HISS gives a cubic IrPdCuGa(1 1 0) slab [F-43m, no. 216] (10.6 Å slab) a work function of 4.9 eV.

DFT (PBEsol) gives a tetragonal TbAg2Si2(1 0 0) slab [I4/mmm, no. 139] (4.1 Å slab) a work function of 4.1 eV.

DFT (PBEsol) gives a tetragonal ZrW4Mo5(1 0 1) slab [P4/mmm, no. 123] (6.2 Å slab) a work function of 4.0 eV.

r2SCAN meta-GGA gives a trigonal Hf2Ni4ZnAl(10-10) slab [P-3m1, no. 164] (3.5 Å slab) a work function of 3.8 eV.

r2SCAN meta-GGA gives an orthorhombic Si3C(0 0 1) slab [Cmcm, no. 63] (5.0 Å slab) a work function of 4.8 eV.

r2SCAN meta-GGA predicts that the (10-10) surface of Ti2Pt3Cu3 [R32] (8.1 Å film) has a work function of 4.5 eV.

HSEsol+SOC predicts that the (110) surface of CaY2Cu [P4/mmm] (7.4 Å film) has a work function of 3.0 eV.

HSE06 hybrid DFT gives the (11-20) surface of SrCu2Sn [R-3m] (6.7 Å film) (remark: doubtful: this k-mesh is coarse for a metal) a work function of 3.9 eV.

r2SCAN meta-GGA predicts that Sb(W) (next to 4 S and 2 Se) in a sheet of WSSe (Sb doping level: 8.33%) has a work function of 5.2 eV.

DFT-LDA predicts that a rhombohedral GaBiTe2(10-10) slab [R-3m, no. 166] (3.8 Å slab) has a work function of 4.9 eV.

HSE12s gives a tetragonal Hf4MoPd3(1 1 0) slab [P4/mmm, no. 123] (6.9 Å slab) a work function of 4.0 eV.

BEEF-vdW gives a two-dimensional structure of monoclinic TiMnS4 [P2/m, no. 10] (1-layer) a work function of 6.0 eV.

r2SCAN meta-GGA gives a tetragonal Ti4RuFe3(1 1 0) slab [P4/mmm, no. 123] (4.2 Å slab) a work function of 4.3 eV.

DFT (PBEsol) predicts that the (110) surface of MnPd4Cu4 [I4/mmm] (11.1 Å film) has a work function of 5.0 eV.

DFT (PBEsol) predicts that the (110) surface of Mg4Pd5Au [P4/mmm] (9.1 Å film) has a work function of 4.2 eV.

DFT (PBEsol) predicts that a tetragonal HfZr2Ag(1 1 0) slab [P4/mmm, no. 123] (11.1 Å slab) has a work function of 3.9 eV.